First-principles data

| crystal | symmetry | method | optical dielectric constant calculated with r2SCAN |
|---|---|---|---|
| Rb5NdO4 | Pmmn | r2SCAN | 2.91 |